MgSn5O6 [P4mm], -1.5% biaxial strain in the (001) plane by CHGNet 0.3.0+D3(BJ) (machine-learned potential) -> energy relative to the unstrained cell 2.696 meV/atom, mean in-plane stress, positive in tension -1.744 GPa
CdHgZnSe3 [Imm2], -0.75% uniaxial strain along [100] by DFT-PBEsol -> energy relative to the unstrained cell 0.261 meV/atom, uniaxial stress, positive in tension -0.388 GPa